First-principles data

## O out-diffusion at the Pd(111) surface, O_sub → O_ads between lowest-energy sites, starting depth ≤ 2.15 Å, weakest-bound of 6 adatoms per cell (10.1 nm⁻²), the rest coadsorbed
rev-vdW-DF2 results
remark: not checked against measurements; a host atom moved far off its site; metastable, as a structure with a displaced host atom lies lower; the highest saddle may be that of a move along the surface; rough, as the saddle is mainly a motion of other atoms; the saddle leads to a state with another adatom moved
ZPE(TS) − ZPE(IS): -0.05 eV
rate prefactor ν at 300 °C: 1.2e+13 s⁻¹